Simulation summary

Mo(N(CH3)2)4 adsorbed on Mo(321) precovered with 6.6 CO per nm², in-plane cell area 1.67 nm² / RPBE//rev-vdW-DF2 (remark: the same calculation in rev-vdW-DF2 missed its lab check on clean surfaces; the layer rearranges into a higher form than its reference, and a lower one may exist; an adsorbed state may be short-lived) / change in E_ads with respect to the pristine surface (positive = less strongly bound) 1.51 eV
O2 adsorbed on a Ru(10-15) slab already carrying 1.2 chd per nm², 1.69 nm² cell, chd: 1,3-cyclohexadiene / RPBE//rev-vdW-DF2 (remark: the same calculation in rev-vdW-DF2 missed its lab check on clean surfaces; an adsorbed state may be short-lived; it may split as it lands; the clean surface's cell may differ in width) / change in E_ads with respect to the pristine surface (positive = less strongly bound) 0.31 eV